{"formula": "MoMnAs2", "sg": "Pmn21, No. 31", "xc": "r2SCAN", "shear modulus G [GPa]": 81, "Young's modulus of elasticity [GPa]": 199}
{"formula": "triclinic CuWO4", "sg": "P-1", "xc": "r2SCAN", "shear modulus G [GPa]": 57, "Young's modulus of elasticity [GPa]": 148}
{"formula": "Sc2FeRu2Rh3B2", "sg": "Pbam, No. 55", "xc": "r2SCAN", "shear modulus G [GPa]": 106, "Young's modulus of elasticity [GPa]": 273}
{"formula": "Ba5Sb4", "sg": "Cmce, No. 64", "xc": "r2SCAN", "shear modulus G [GPa]": 16, "Young's modulus of elasticity [GPa]": 40}
{"formula": "monoclinic Cu2SnS3", "xc": "r2SCAN", "shear modulus G [GPa]": 29, "Young's modulus of elasticity [GPa]": 78}
{"formula": "Th4PS3", "sg": "Pm-3m, No. 221", "xc": "r2SCAN", "shear modulus G [GPa]": 45, "Young's modulus of elasticity [GPa]": 121}
{"formula": "LaCo4B", "sg": "P6/mmm, No. 191", "xc": "r2SCAN", "shear modulus G [GPa]": 61, "Young's modulus of elasticity [GPa]": 160}
{"formula": "Ca5Al6O14", "sg": "Cmc21, No. 36", "xc": "r2SCAN", "shear modulus G [GPa]": 50, "Young's modulus of elasticity [GPa]": 130}